Computed values

N3 Sc4 Si1 (P6_3/mmc) by HSE06 -> calculated bandgap 0.0 eV